Within PBEsol+DMFT, a Ti substitutional on Ge (Ti_{Ge}) in GeBi₄Te₇ in #164 (1 out of 4) is found to have a largest screened d-shell local moment in the paramagnetic phase of 2.048 μB and a largest unscreened (instantaneous) d-shell local moment of 2.331 μB.